Computed values

MgAl<sub>2</sub>HfO<sub>6</sub> in P4/mmm (pressurized to 6 GPa) was studied in PBE, where its lowest q = 0 optical phonon frequency ν<sub>opt</sub> (minus sign if imaginary) equals -214.6 cm^-1. LiBiO<sub>3</sub> in R-3 (constrained to the LiNbO<sub>3</sub> lattice) was studied in PBE, where its lowest q = 0 optical phonon frequency ν<sub>opt</sub> (minus sign if imaginary) equals 92.22 cm^-1.